Ba3LaSb2O9 (P-3m1) by r2SCAN => minimum antimony–oxygen bond distance d_min 1.99 Å, minimum lanthanum–oxygen bond distance d_min 2.34 Å, minimum barium–oxygen bond distance d_min 2.95 Å
Y3ScO6 (Cmc21, #36) by r2SCAN => me* 4.00 m₀